Task: estimate the r2SCAN on r2SCAN+rVV10 geometries result for a C atom (bonded to H, 2 C and Mg, and to Ta of the surface; C-C 1.42 to 1.43 Å, C-Mg 2.38 Å, C-surface Ta 2.81 Å) of intact adsorbed MgCp2 on clean (100) facet of the cubic polymorph of TaN (distorted structure) (coverage = 0.65/nm2) (remark: the thin slab distorts; the surface is metastable, as it has a lower form; partly dissociated, with a bond stretched by over 18%).
Answer: Bader charge of C (ground state) -0.30 e, Bader charge of C (with the core hole, counting its charge) -1.34 e and adsorbate's gain of Bader electrons with the core hole (which overstates the charge transfer) 0.61

Task: estimate the DD-PBE0 on HSE06 geometries result for Sn on Hf's site next to interstitial N in monoclinic HfO2 (P21/c) (charge 0, spin 1/2, about C1 symmetry, nucleus: Hf with 7 O at 2.10 to 2.26 Å and 1 N at 2.25 Å, 2.25 Å from the atom with the most spin).
Answer: net spin on the atom (in its Voronoi cell) 0.004 electrons

Task: estimate the r2SCAN with semicore states result for an In atom (bonded to 5 O at 2.05 to 2.29 Å) in amorphous InGaZnO_x (In/Ga/Zn molar ratio 5/1/3) (sample 6, generated by quenching, no defect introduced) (remark: such values missed their lab check, which had only other elements; a learned potential made the glass).
Answer: quadrupole coupling C_Q of ¹¹⁵In 381 MHz

Task: estimate the optB86b-vdW on r2SCAN geometries result for Ta diffusing by the vacancy mechanism in ZrC (Fm-3m) (substituting for Zr, as a complex with a vacant Zr site) (remark: not checked against measurements; a lower path may be missing; activation energies built on it missed their lab check).
Answer: migration barrier (in all three dimensions) 5.50 eV and top of the highest hop in which the guest moves (above the lowest guest-vacancy pair) 5.50 eV

Q: What does r2SCAN give for SnS-type SnSiS2 monolayer, SiS side up and SnS side down (in a form with the cell's two metals shifted opposite ways, on the polar form's lattice) (remark: not checked against measurements; the gap closes away from the polar form, so it's sensitive to the k-mesh)?
A: The energy relative to the polar form is 256.62 meV per 4-atom cell.

Task: estimate the CCSD(T)//ωB97X-D3(BJ) result for the gas-phase ion-pair formation e⁻ + ScCl2(OSiMe3) → ScCl(OSiMe3)⁺ (rearranged) + Cl⁻ + e⁻ (remark: not checked against measurements).
Answer: thermochemical threshold energy at 0 K 7.85 eV

Task: estimate the HSE06 result for V_Si near the interface of SiO2 on the polar faces of 4H-SiC, model 4 (SiC side of interface 2 between C-face 4H-SiC(000-1) and SiO2, depth 1.3 Å, site with bonds to 4 C) (remark: one site in one model; the defect moves or rebonds away from this site; this method missed its lab check).
Answer: isotropic C-13 hyperfine coupling of the atom with the most spin (charge state -1) 129.0 MHz

Task: estimate the optB88-vdW//rev-vdW-DF2 result for the reaction H2* → 2 H* on Al-terminated Al3Ta(110) precovered with 17.2 Al per nm² (1.4 nm² cell) (remark: the same calculation in rev-vdW-DF2 missed its lab check on clean surfaces' barriers).
Answer: reverse activation barrier from the separately adsorbed products 1.09 eV, energy of the transition state relative to the gas-phase reactant 1.11 eV and energy of the transition state less that on the clean surface, both relative to the gas 0.15 eV